First-principles data

According to Boltzmann equation in r2SCAN+U, with V's mass set to 31, orthorhombic chromium vanadate (temperature: 300, grain: 50, mass of: V, mass: 31.0) has an average frequency-normalised phonon broadening at 300 K from Boltzmann transport in r2SCAN+U with a modified mass for one element of 0.59 %, an interband tunnelling share of the lattice thermal conductivity at 300 K (Boltzmann equation, r²SCAN+U, modified mass for one element) of 0.80 %, a ratio of four-phonon to total scattering for heat-transporting modes at T = 300 K in an r2SCAN+U BTE calculation with the mass of one atomic species altered of 3.4 % and a phonon MFP at 50% κL accumulation at 300 K from the r2SCAN+U BTE with the atomic mass of one element modified of 72.7 nm.
According to Boltzmann equation in r2SCAN+U, with Mg's mass set to 58.7, MgNi4O8 in R-3m (temperature: 300, mass of: Mg, mass: 58.7) has an average frequency-normalised phonon broadening at 300 K from Boltzmann transport in r2SCAN+U with a modified mass for one element of 0.70 %, an interband tunnelling share of the lattice thermal conductivity at 300 K (Boltzmann equation, r²SCAN+U, modified mass for one element) of 1.23 %, a ratio of four-phonon to total scattering for heat-transporting modes at T = 300 K in an r2SCAN+U BTE calculation with the mass of one atomic species altered of 2.9 % and a phonon MFP at 50% κL accumulation at 300 K from the r2SCAN+U BTE with the atomic mass of one element modified of 84.9 nm.